{"compound": "Sb2OSTe", "space_group": "C2/m", "method": "SevenNet-0+D3(BJ) (machine-learned potential)", "bulk modulus K [GPa]": 24}
{"compound": "Ta2Nb2CN3", "space_group": "P-3m1", "system": "(11-20) face, 4.6 Å film", "method": "DFT-PBEsol", "specific surface energy [J m⁻²]": 2.78}